formula  symmetry  case  theory  spin density integrated over the atom's Voronoi cell [electrons]
3C-SiC  F-43m  Au on Si's site, 3C polytype, charge +2, spin 1/2, about C3v symmetry, nucleus: C with 4 Si at 1.88 to 1.89 Å, 6.38 Å from the atom with the most spin, mean of 3 alike  r2SCAN on HSE06 geometries  0.018
baddeleyite-type HfO2  -  W_Hf-C_O pair, charge -1, spin 1/2, on the O site with 4 Hf at a mean 2.20 Å, about C1 symmetry, nucleus: W with 1 C at 1.85 Å and 6 O at 2.00 to 2.71 Å, part of the defect and with the most spin  DD-PBE0 on HSE06 geometries  0.817